Q: What does PET-OMAD-S+D3(BJ) (machine-learned potential) give for tetragonal ScYAl₂N₄ [P4̄2m, No. 111]?
A: The mean atomic volume is 13 Å3/atom.